Sn3Pb3C4Ge2 [Pmm2], -2% uniaxial strain along [100] by GGA-PBEsol → electronic density of states near the Fermi level (within about 0.4 eV) 0.200 states/eV per atom, elastic strain energy 3.235 meV atom⁻¹, uniaxial stress σ (positive in tension) -2.212 GPa
Si₅Se₅S [No. 8], constrained to the Ge₅Se₅S lattice by GGA-PBEsol → electronic density of states near the Fermi level (within about 0.4 eV) 0.352 states/eV per atom
Y₆CP₂S₃ [No. 12] by GGA-PBEsol → electronic density of states near the Fermi level (within about 0.4 eV) 0.248 states/eV per atom
VMo3S7Se [P3m1], on the lattice of TaMo3S7Se by rVV10 → electronic density of states near the Fermi level (within about 0.4 eV) 0.147 states/eV per atom, spin polarisation near the Fermi level -38.84 %, highest spin moment of any atom 0.810 μ_B
PtPdFeMg [No. 47] by TM → electronic density of states near the Fermi level (within about 0.4 eV) 0.575 states/eV per atom, spin polarisation near the Fermi level -56.16 %, highest spin moment of any atom 3.164 μ_B
Ga₃Ca₂Sr₂GeN₄ [No. 6] by HSE → electronic density of states near the Fermi level (within about 0.4 eV) 0.142 states/eV per atom
AlW₂ZrC₂ [No. 194] by GGA-PBEsol → electronic density of states near the Fermi level (within about 0.4 eV) 0.441 states/eV per atom
Ni3GeS4 [Fmm2] by DFT-LDA → electronic density of states near the Fermi level (within about 0.4 eV) 0.781 states/eV per atom
Ti3TaAl2C2 [P-3m1], on the lattice of Hf3TaAl2C2 by vdW-DF2 → electronic density of states near the Fermi level (within about 0.4 eV) 0.472 states/eV per atom
Pt₃TaS₃Se₅ [No. 156] by rVV10+SOC → electronic density of states near the Fermi level (within about 0.4 eV) 0.350 states/eV per atom
Ti₃GeN₂ [No. 194] by SOGGA11 → electronic density of states near the Fermi level (within about 0.4 eV) 0.522 states/eV per atom
ordered La₄SbTe₂Se₀.₅S₀.₅ [No. 12] by r²SCAN+SOC → electronic density of states near the Fermi level (within about 0.4 eV) 0.528 states/eV per atom
SnMo₂ZrSe₈ [No. 10], P = 2 GPa by r²SCAN+rVV10 → electronic density of states near the Fermi level (within about 0.4 eV) 0.379 states/eV per atom
ordered In₀.₇₅Al₀.₂₅Sb [No. 15] by optPBE-vdW → electronic density of states near the Fermi level (within about 0.4 eV) 0.542 states/eV per atom
Nb₃Si₅C₈ [No. 156] by GGA-PBEsol → electronic density of states near the Fermi level (within about 0.4 eV) 0.354 states/eV per atom
Bi₄SrO₆Br₂ [No. 139] by GGA-PBEsol → electronic density of states near the Fermi level (within about 0.4 eV) 0.169 states/eV per atom
Ag2Zn5Al [Pbam], +1% biaxial strain in the (010) plane by r²SCAN-L → electronic density of states near the Fermi level (within about 0.4 eV) 0.302 states/eV per atom
AlFe₄Co₈Si₃ [No. 221] by DFT-LDA → electronic density of states near the Fermi level (within about 0.4 eV) 1.108 states/eV per atom, spin polarisation near the Fermi level -65.60 %, highest spin moment of any atom 2.644 μ_B
Ni₄Ru₂WNbSi₁₀ [No. 5], P = 4.5 GPa by DFT-LDA → electronic density of states near the Fermi level (within about 0.4 eV) 0.288 states/eV per atom
Nb₂ScLaSi₂ [No. 46] by HSEsol → electronic density of states near the Fermi level (within about 0.4 eV) 0.551 states/eV per atom
Al₄Ga₂N₃As₃ [No. 156], under uniaxial strain of -1.6% in the [11̄00] direction by DFT-LDA → electronic density of states near the Fermi level (within about 0.4 eV) 0.114 states/eV per atom
La2Co2ZnCd [P-3m1], on the lattice of La2Pd2ZnCd by r²SCAN+rVV10 → electronic density of states near the Fermi level (within about 0.4 eV) 1.164 states/eV per atom, spin polarisation near the Fermi level -39.59 %, highest spin moment of any atom 1.686 μ_B
W5MoN6 [P3m1], -1% biaxial strain in the (0001) plane by r²SCAN → electronic density of states near the Fermi level (within about 0.4 eV) 0.634 states/eV per atom, elastic strain energy 3.395 meV atom⁻¹, average in-plane stress (tensile positive) -4.773 GPa
Nb₁₀Si₇ [No. 162] by r²SCAN+SOC → electronic density of states near the Fermi level (within about 0.4 eV) 0.454 states/eV per atom
Pt₉Pd₂Mn [No. 123], constrained to the MnCo₂Pt₉ lattice by GGA-PBEsol → electronic density of states near the Fermi level (within about 0.4 eV) 1.210 states/eV per atom, spin polarisation near the Fermi level 13.51 %, G_Hill 98.20 GPa, Young's modulus E in the Hill approximation 266.8 GPa, second-order elastic constant C11 400.9 GPa, second-order elastic constant C12 280.7 GPa
Al₃In₄N₄Sb₃ [No. 160] by GGA-PBEsol → electronic density of states near the Fermi level (within about 0.4 eV) 0.276 states/eV per atom
CaRuNi3O8 [R-3m] by GGA-PBEsol → electronic density of states near the Fermi level (within about 0.4 eV) 0.694 states/eV per atom, spin polarisation near the Fermi level -2.28 %, highest spin moment of any atom 0.922 μ_B
IrCo₃Cu₄Te₈ [No. 166] by r²SCAN+rVV10 → electronic density of states near the Fermi level (within about 0.4 eV) 0.320 states/eV per atom
BaSr3Au4Sn4 [C2/m] by TPSS → electronic density of states near the Fermi level (within about 0.4 eV) 0.578 states/eV per atom
Ni₃Pt₄ [No. 146], ferromagnetic by GGA-PBEsol → electronic density of states near the Fermi level (within about 0.4 eV) 1.503 states/eV per atom, spin polarisation near the Fermi level -35.21 %, highest spin moment of any atom 0.700 μ_B
Nb2WReTe8 [Pmm2] by r²SCAN → electronic density of states near the Fermi level (within about 0.4 eV) 0.505 states/eV per atom
C₄N₅Te₃ [No. 2], P = 4.5 GPa by r²SCAN+rVV10 → electronic density of states near the Fermi level (within about 0.4 eV) 0.177 states/eV per atom